According to r²SCAN+U, Mn6O5F7 [P1] has an electronic DOS at the Fermi energy of 0.088 per eV per atom.
According to DFT-r2SCAN, HfNb2Fe9 [R-3m] has an electronic DOS at the Fermi energy of 0.63 per eV per atom.